compound	space group	method	result
Ti3VRh2	Cmmm, No. 65	DFT-r2SCAN	electronic density of states at the Fermi level N(E_F) 0.50 per eV per atom
Y4PdTeSe2	P2/m, No. 10	r2SCAN+rVV10	Im ε_inter at ħω = 0.5 eV 38; Im ε_inter at ħω = 0.75 eV 29; Im ε_inter at ħω = 1 eV 21; Im ε_inter at ħω = 1.25 eV 12; Im ε_inter at ħω = 1.5 eV 8.8; Im ε_inter at ħω = 2 eV 6.9